Calculated properties

NdPdBi2 in P4/nmm by r²SCAN+rVV10 → formation energy -0.77 eV per atom
Ca4PdAu in Pmn21 by DFT-r2SCAN → formation energy -0.58 eV per atom
ScZr in P-6m2 by DFT-r2SCAN → formation energy 0.03 eV per atom
MnRhGe in Ima2 by DFT-r2SCAN → formation energy -0.53 eV per atom
SmAuSb2 in P4/nmm by DFT-r2SCAN → formation energy -0.77 eV per atom
SmAg2Zn3 in P6/mmm by DFT-r2SCAN → formation energy -0.30 eV per atom
HAsO3 in P21/c by DFT-HSE06 → formation energy -1.07 eV per atom
Na2Er2B2TeO10 in P21/c by DFT-r2SCAN → formation energy -2.67 eV per atom
Cd4Se3S in Pmn21 by r²SCAN+rVV10 → formation energy -0.74 eV per atom
Ga4As3P in P-43m by r²SCAN+rVV10 → formation energy -0.45 eV per atom
BaCa2MgSi2O8 in P-3 by DFT-r2SCAN → formation energy -3.27 eV per atom
TiV2 in I4/mmm by DFT-r2SCAN → formation energy -0.02 eV per atom
Y2Hf2N3 in R-3m by DFT-r2SCAN → formation energy -1.68 eV per atom
CaZn4O5 in P3m1 by DFT-r2SCAN → formation energy -1.85 eV per atom
MgZnSiTe4 in I-4 by DFT-r2SCAN → formation energy -0.48 eV per atom
Bi4Ge3O12 in I-43d by DFT-HSE06 → formation energy -1.47 eV per atom